First-principles data

formula & symmetry & functional & result \\
\hline
Rb$_{2}$CsNbO$_{4}$ & I$\bar{4}$2m & sX-LDA & calculated direct gap E$_{g}$,dir 4.668 eV \\
ordered Mg$_{0.25}$Zn$_{0.75}$Se$_{0.5}$S$_{0.25}$Te$_{0.25}$ & Cm & DFT (PBEsol) & harmonic mean of the directional hole effective masses 0.283 m_0; VRH shear modulus G 23.36 GPa; E$_{VRH}$ 61.73 GPa; Voigt-Reuss-Hill Poisson ratio ν$_{VRH}$ 0.321; polycrystalline longitudinal sound velocity 4.347 km/s \\